Silicon-site vanadium next to a carbon interstitial in 4H-SiC (4H polytype, charge 0, spin 1/2, on the quasi-cubic site of Si, about Cs symmetry, nucleus: C with 1 C at 1.34 Å, 1 Si at 1.75 Å and 1 V at 1.87 Å, part of the defect, 1.87 Å from the atom with the most spin) was studied in r²SCAN on HSE06 geometries (remark: in a test radical the isotropic part was over 25% off the all-electron value), where its isotropic ¹³C hyperfine coupling a equals 28.1 MHz and its axial ¹³C hyperfine coupling b (A∥ = a + 2b) equals 18.3 MHz.
Within DD-PBE0 on HSE06 geometries, B on C's site next to Mg on C's site in C (Fd-3m) (charge +1, spin 1, about C3v symmetry, nucleus: C with 4 C at 1.53 to 1.54 Å, 3.74 Å from the atom with the most spin, mean of 6 alike) is found to have an isotropic ¹³C hyperfine coupling a of 2.24 MHz, an axial ¹³C hyperfine coupling b (A∥ = a + 2b) of 0.76 MHz and a net spin on the atom (in its Voronoi cell) of 0.009 electrons.